Computed values

According to ωB97X-D3(BJ), the prereaction complex for the ligand exchange TiH3Cl(g) + AlH3(g) → TiH4(g) + AlH2Cl(g) (spin-zero state) has a Al-Cl distance (bond that the reaction forms) of 4.33 Å and a Al-Cl Mayer bond order (bond that the reaction forms) of 0.00.
According to ωB97X-D3(BJ), the gas-phase reaction Al(NH2)2Cl + NH3 → Al(NH2)3 + HCl has a Al-Cl distance (reacting bond in the first reactant) of 2.10 Å, a Al-Cl Mayer bond order (reacting bond in the first reactant) of 1.15, a Hirshfeld charge on the Al in the first reactant of 0.58 e, a H-N distance (reacting bond in the second reactant) of 1.01 Å and a H-N Mayer bond order (reacting bond in the second reactant) of 1.00.